H-terminated Si(100)-(2×1) (one H per dimer atom), etch step (*Si)2(*SiH)Si• + CF4(g) → (*Si)2(*SiH)SiF + CF3(g) (the dangling bond taking F from CF4), simulation box with 1.18 nm² in-plane area / rev-vdW-DF2//r²SCAN+rVV10 (remark: r2SCAN+rVV10 missed its lab check on barriers; semilocal DFT tends to lower or remove radicals' barriers) / activation barrier (from the adsorbed state): 1.07 eV / transition-state energy (relative to the separated reactants): 0.91 eV / reverse barrier (from the adsorbed products): 1.29 eV / overall barrier (largest rise from any state to a later one, desorption included): 1.07 eV
clean Si0.5Ge0.5(001)-(2×1) with a_in-plane = a_Si (ε = −2.0%), reaction Se (adatom) + Si (top layer) → Se (top layer) + Si (adatom) (an adatom's exchange into the top layer), slab model with a 2.36 nm² lateral cell / rev-vdW-DF2//r²SCAN+rVV10 (remark: not checked against measurements; its electronic state is in doubt; one random arrangement of the alloy) / activation barrier: 1.48 eV / reverse barrier: 1.21 eV